First-principles data

interstitial H near the interface of SiO2 on GaN(1-100), 1.3 Å into the GaN from interface 2, bonded to 1 N at charge +1, bonded to 3 Ga at charge -1 by HSE (remark: one site in one model; a metastable level; the H stays a proton, with its electrons on the stack's own atoms; its depth differs with its charge; this method missed its lab check; includes rebonding) -> vertical CTL from q = -1 to q = 0 with respect to the GaN VBM 1.04 eV, relaxation energy after the vertical transition from charge -1 to 0 1.90 eV, configuration coordinate displacement ΔQ for the 0/-1 transition 12.1 amu^½ Å
near-interface H_i at the GaN(0001)/pseudomorphic Al0.5Ga0.5N interface, 5.3 Å inside GaN from interface 1, where its (0001) Ga face meets Al0.5Ga0.5N, bonds to 1 N in charge state +1 and to 3 Ga in charge state -1 by HSE (remark: one site in one model; a metastable level; this method missed its lab check) -> vertical CTL from q = 0 to q = -1 with respect to the GaN VBM 3.09 eV
interstitial H near the Al2SiO5/GaN(0001) interface, 3.9 Å inside GaN from interface 1, where its (0001) Ga face meets Al2SiO5, bonds to 1 N in charge state +1 and to 3 Ga in charge state -1 by HSE (remark: one site in one model; a metastable level; the H stays a proton, with its electrons on the stack's own atoms; its depth differs with its charge; this method missed its lab check; includes rebonding) -> vertical CTL from q = -1 to q = 0 with respect to the GaN VBM 1.05 eV, relaxation energy after the vertical transition from charge -1 to 0 1.11 eV, configuration coordinate displacement ΔQ for the 0/-1 transition 6.0 amu^½ Å